crystal, space group, system, theory, remark, result
intermetallic Sc3Bi2, "R-3m, rhombohedral", -, LDA, -, density of states within about 0.2 eV of the Fermi level 1.130 states/eV per atom
TaGeSi, "P4/mmm, tetragonal", -, HSE06, -, density of states within about 0.2 eV of the Fermi level 0.220 states/eV per atom
calcium gold zinc silicide (CaAuZn2Si), "I4mm, tetragonal", -, HSE06, -, density of states within about 0.2 eV of the Fermi level 0.267 states/eV per atom; shear modulus (Hill average) 35.09 GPa; Young's modulus (Hill average) 91.34 GPa; elastic constant C11 139.5 GPa; elastic constant C12 22.04 GPa; elastic constant C13 60.56 GPa
Al4NAs3, "Amm2, orthorhombic", "(010) biaxial strain, ε = +3%", r2SCAN+rVV10, "doubtful: the average over energy may be far from the value at the Fermi level itself, and can even change the other way", density of states within about 0.2 eV of the Fermi level 0.082 states/eV per atom
intermetallic RuRh4Al5, "P4/mmm, tetragonal", -, HSEsol, -, density of states within about 0.2 eV of the Fermi level 0.152 states/eV per atom
delta-AuSn, -, "under uniaxial strain of +1% in the [11-20] direction, other dimensions fixed", PBEsol, -, "density of states within about 0.2 eV of the Fermi level 0.323 states/eV per atom; mean Fermi velocity 11.37 10⁵ m/s; Drude plasma energy (mean over directions) 7.329 eV; resistivity times mean free path, ρλ (mean over directions) 10.95 10⁻¹⁶ Ω m²; energy relative to the unstrained cell 0.727 meV/atom; uniaxial stress, positive in tension 1.054 GPa"
Ti3Au, I4/mmm, -, LDA, -, density of states within about 0.2 eV of the Fermi level 1.443 states/eV per atom
MgAg2SbS4, "I-42m, tetragonal", -, r2SCAN, -, density of states within about 0.2 eV of the Fermi level 0.377 states/eV per atom